DFT results

At the DFT (r2SCAN) level, a Ga atom (bonded to 4 O; 2.71 Å from the defect) at an O vacancy (charge +2; the missing O was bonded to 3 Ga; nearest metals Ga at 1.7 Å, Ga at 2.1 Å, Ga at 2.7 Å, Ga at 2.7 Å and In at 3.3 Å) in a-InGaZnO4 cooled at a rate of 3 × 10¹² K/s (remark: such values missed their lab check; a learned potential made the glass; includes a lasting rearrangement of the glass) shows a C_Q(⁷¹Ga) of 20.0 MHz and an EFG tensor asymmetry of 0.68.